[r²SCAN] Y3CuSnS7 (10-10) surface [P63, #173]: VBM depth below vacuum = 5.8 eV
[r²SCAN] BiPO4 (100) surface [I41/amd, #141]: VBM depth below vacuum = 7.6 eV
[r²SCAN] CaSc2S4 (100) surface [Pnma, #62]: VBM depth below vacuum = 5.4 eV
[r²SCAN] ZnGeN2 [P-4m2], (112) surface: VBM depth below vacuum = 5.9 eV
[r²SCAN] PrAlO3 (121) surface [Imma, #74] (remark: 4f levels left out): VBM depth below vacuum = 6.6 eV
[r2SCAN+rVV10] ordered Hf0.25Ti0.75O2 (010) surface [P2/c, #13]: VBM depth below vacuum = 7.9 eV
[r²SCAN] 2H-Si (21-30) surface: VBM depth below vacuum = 5.1 eV [experiment: Si (phase not stated): ionisation energy = 5.1 eV (photoemission threshold)]
[r²SCAN] Cs3BiS4 (021) surface [Pnma, #62]: VBM depth below vacuum = 4.1 eV